Simulation summary

compound; symmetry; functional; density of states within about 0.2 eV of the Fermi level [states/eV per atom]; mean Fermi velocity [10⁵ m/s]
NbS2; P-3m1; optB88-vdW; 0.627; 4.244